Calculated properties

crystal & space group & system & method & remark & formation energy [eV/atom] & measured \\
\hline
purple plague (Al2Au) & Fm-3m & - & DFT (PBE) & - & -0.44 & formation enthalpy -30.2 kcal/mol (298 K) \\
ThCr2Si2-type LaCo$_{2}$P$_{2}$ & - & - & RPBE & doubtful: it includes the strain energy of another functional's geometry & -0.91 & - \\
Ge2SbAsTe5 & P3m1 & - & rev-vdW-DF2 & - & -0.08 & - \\
BaSrDyNbO$_{6}$ & F$\bar{4}$3m & - & DFT (PBE) & - & -3.03 & - \\
Sr$_{3}$Nb$_{2}$S$_{7}$ & C2/m & - & DFT (r2SCAN) & doubtful: it includes the strain energy of another functional's geometry & -1.73 & - \\
K5NaSe3 & P-62m & - & MS2 & doubtful: it includes the strain energy of another functional's geometry & -0.99 & - \\
Y$_{2}$TaAsO$_{8}$ & Cm & - & DFT (r2SCAN) & doubtful: it includes the strain energy of another functional's geometry & -2.92 & - \\
ordered KCl$_{0.5}$Br$_{0.5}$ & P4mm & - & DFT-LDA & - & -2.29 & - \\
AlSb & Pa$\bar{3}$ & - & TPSS & - & -0.03 & AlSb (zincblende, F-43m): formation enthalpy -50.2 kJ/mol (300 K) \\
Hf$_{2}$TaNbC$_{4}$ & Imma & Imma-type order, 46% pairs of dissimilar atoms & WC & doubtful: it includes the strain energy of another functional's geometry & -0.92 & - \\
TaAs & P63mc & - & rev-vdW-DF2 & - & 0.23 & - \\
Sr$_{2}$Cr$_{2}$O$_{5}$ & Pbam & - & PBE+U & - & -2.65 & - \\
SrBaZr$_{2}$O$_{6}$ & Amm2 & - & SevenNet-0+D3(BJ) (machine-learned potential) & - & -3.33 & - \\
HfZrTi$_{2}$O$_{8}$ & I$\bar{4}$ & - & SevenNet-0+D3(BJ) (machine-learned potential) & - & -3.32 & - \\
WMo3S4Te4 & P3m1 & - & r2SCAN+rVV10 & doubtful: it includes the strain energy of another functional's geometry & -0.55 & - \\
HPTe3 & R-3 & - & vdW-DF-cx & - & 0.30 & - \\